Calculations on the reaction O-[C3H9Si]* + Ru(acac)3 → O-Ru(acac)2* + [C3H9Si]acac (Ru(acac)3 = tris(acetylacetonato)ruthenium) at a full inhibitor layer of (dimethylamino)trimethylsilane (bound by SiMe3(NMe2) + H* → SiC3H9* + C2H7N; 2.8 per nm²) on amorphous SiO2 with 4.1 OH/nm² (lateral cell area 1.45 nm², under 10 Pa of gas) with transition-state theory on r²SCAN+rVV10 (remark: not checked against measurements; crowded by its periodic images; from a constrained structure, not a true saddle; one patch of a glass that a learned potential made; the final products' energy is unknown; the slab has a lower form; with estimated vibrations) yield a log10(r_net / s⁻¹) per site at 150 °C, competing reactions neglected of -44.9, a log10(r_net / s⁻¹) per site at 250 °C, competing reactions neglected of -37.3 and a log10(r_net / s⁻¹) per site at 350 °C, competing reactions neglected of -32.1.
With transition-state theory on optB88-vdW//r²SCAN+rVV10, we obtain for the reaction pyrrole → NC4H4* + H* (by N-H scission, opening one of the surface's Si-N bonds) on a-Si3N4 with 4.3 NH2/nm² and 4.3 NH/nm² (lateral cell area 1.16 nm², under 10 Pa of gas) (remark: r2SCAN+rVV10 missed its lab check on sticking probabilities; a lower path may exist; its edge-sharing tetrahedra may be unusually reactive; one patch of a glass that a learned potential made; the product can fall back, so it assumes a further step that takes 1 s; the slab has a lower form) a log10(r_net / s⁻¹) per site at 150 °C, competing reactions neglected of -7.2, a log10(r_net / s⁻¹) per site at 250 °C, competing reactions neglected of -6.7, a log10(r_net / s⁻¹) per site at 350 °C, competing reactions neglected of -7.7 and a log10(r_net / s⁻¹) per site at 450 °C, competing reactions neglected of -8.4.